First-principles data

PdPtB (P2/m) (biaxially strained by +1.5% in the (001) plane) was studied in BLYP, where its DOS near E$_F$ (about ±0.2 eV) equals 0.283 states/eV per atom.